Calculated properties

crystal & case & functional & smallest bond length between N of the adsorbate and Mo of the surface [Å] & C-N bond length of the adsorbed species [Å] & nitrogen–nitrogen bond length in the adsorbate [Å] \\
\hline
(CH₃)₂NNH₂ on the (110) surface of molybdenum precovered with 5.3 bromine atoms per nm² & 1.12 nm² cell & rev-vdW-DF2 & 2.25 & 1.48 & 1.48 \\